DFT results

When a defect pair of a carbon atom occupying a nitrogen lattice site and a hafnium atom occupying an aluminum lattice site in wurtzite aluminum nitride (charge -1, spin 1/2, about Cs symmetry, nucleus: N with 4 Al at 1.85 to 1.91 Å, 3.6 Å from the atom with the most spin) is calculated with r2SCAN on HSE06 geometries, the ¹⁴N quadrupole coupling constant e²qQ/h is -0.22 MHz and the spin density integrated over the atom's Voronoi cell is 0.070 electrons.